DFT results

crystal, space group, method, result
Mn₂GaCr₃O₈, "R-3m, No. 166", r2SCAN+SOC, magnetocrystalline anisotropy energy per unit volume -0.16 MJ/m³; magneto-crystalline anisotropy energy E_MCA -0.030 meV per magnetic atom
I-43d Bi4Ge3O12(110) on I-43d Bi4Si3O12(110), -, r2SCAN+rVV10 with HSE06 band edges, conduction band lineup (Bi₄Ge₃O₁₂ measured from Bi₄Si₃O₁₂) 0.03 eV
InSe on PbBi2Te4, -, r2SCAN+rVV10 with HSE06 band edges, conduction band lineup (InSe measured from PbBi₂Te₄) 1.011 eV
Cs₂SrEuSb₂, "P-4m2, No. 115", r2SCAN+U, slowest magnon speed 0.22 km/s